RPBE ΔSCF on r2SCAN+rVV10 geometries gives a Si atom (bonded to 4 H, and to 2 Cu of the surface) of intact adsorbed SiH4 on bare Cu(111) (coverage 1.14 per nm²) (remark: its lab check passed, but had no case like this) a BE(Si 2p3/2) relative to the Fermi edge with single-line experimental calibration of 100.13 eV.

r2SCAN ΔSCF on r2SCAN+rVV10 geometries gives a surface Si atom (bonded to 3 Co and 3 Si, and to O of the adsorbate; level with the adsorbate-free surface's top heavy atom) beside reacted H2O2 (split into OH (on Si) and OH (on Co and Si)) on uncovered (111) face of CoSi<sub>2</sub> with a terminal silicon–cobalt–silicon trilayer (adsorbed at an areal density of 0.91/nm²) (remark: its lab check passed, but had no case like this; other products may be lower) a BE(Si 2p3/2) relative to the Fermi edge with single-line experimental calibration of 99.58 eV, a Si 2p3/2 chemical shift referenced to the substrate's own Si 2p3/2 line of 0.19 eV, an initial-state component of the Si 2p3/2 binding energy shift with respect to the substrate line of 0.10 eV and a screening component of the substrate-referenced silicon 2p3/2 binding-energy shift of 0.09 eV.

HSE06 ΔSCF on r2SCAN+rVV10 geometries gives a surface Si atom (bonded to H and 2 Si, and to C of the adsorbate; 1.4 Å below the adsorbate-free surface's top heavy atom) beside reacted butanal (inserted into a surface Si-Si bond) on (OH + H)/Si(100)-(2×1) (one pair per dimer, all OH on one side of the row) (adsorbed at an areal density of 0.85/nm²) (remark: other products may be lower) a Si 2p3/2 core ionization energy (relative to the vacuum level of the surface with no adsorbate, calibrated using one experimental peak) of 104.01 eV and a Si 2p3/2 chemical shift referenced to the substrate's own Si 2p3/2 line of 0.33 eV.

RPBE ΔSCF on r2SCAN+rVV10 geometries gives a Si atom (bonded to 3 H, and to 2 Ni of the surface; one of 2 alike) of intact adsorbed Si2H6 on bare NiAl(110) (coverage 1.08 per nm²) (remark: its lab check passed, but had no case like this; partly dissociated, with a bond stretched by over 18%) a BE(Si 2p3/2) relative to the Fermi edge with single-line experimental calibration of 99.90 eV.

HSE06 ΔSCF on r2SCAN+rVV10 geometries gives a Si atom (bonded to N and 3 C) of gaseous (diethylamino)trimethylsilane (SiMe3(NEt2)) (in the isolated-molecule limit) a Si 2p3/2 BE (vs. E<sub>vac</sub>, one-point calibration to experiment) of 105.78 eV and a Si 2p3/2 BE shift from Si with 4 bonded H neighbors in SiH<sub>4</sub> vapor of -1.32 eV.

RPBE ΔSCF on r2SCAN+rVV10 geometries predicts that a Si atom (in C4H12N2Si; bonded to 2 N, and to O and Ru of the surface) of reacted SiH2(NMe2)2 (split into C4H12N2Si (on O and Ru) and 2 × H (on Ru)) on O(2×2)/Ru(0001) surface with hcp-site O at 1/4 ML coverage (adsorbed at an areal density of 0.99/nm²) (remark: its lab check passed, but had no case like this; other products may be lower) has a BE(Si 2p3/2) relative to the Fermi edge with single-line experimental calibration of 100.45 eV.

PBEsol ΔSCF on r2SCAN+rVV10 geometries predicts that a Si atom (in C3H7ClSi; bonded to C and Cl, and to 2 O of the surface) of the adsorbed product of the step O-H* + O-Si(nPr)Cl2* → (O)2Si(nPr)Cl* + HCl (earlier: Si(nPr)Cl3 binds at O-H and loses Cl as HCl) on amorphous SiO2 with 4.1 OH per nm² (coverage 0.69 per nm²) (remark: its lab check passed, but had no case like this; one small patch, and a learned potential made the glass; the surface is metastable, as it has a lower form; the product may have lower forms) has a Si 2p3/2 core ionization energy (relative to the vacuum level of the surface with no adsorbate, calibrated using one experimental peak) of 108.32 eV and a Si 2p3/2 chemical shift referenced to the substrate's own Si 2p3/2 line of -0.27 eV.

PBEsol ΔSCF on r2SCAN+rVV10 geometries gives a Si atom (bonded to 2 H and N, and to 2 Ni and Si of the surface) of intact adsorbed SiH3(NiPr2) on clean NiSi(010) surface (indexed in Pnma with b as the shortest axis) (adsorbed at an areal density of 0.89/nm²) (remark: its lab check passed, but had no case like this; the thin slab distorts; the surface is metastable, as it has a lower form) a BE(Si 2p3/2) relative to the Fermi edge with single-line experimental calibration of 100.89 eV and a Si 2p3/2 chemical shift referenced to the substrate's own Si 2p3/2 line of 1.12 eV.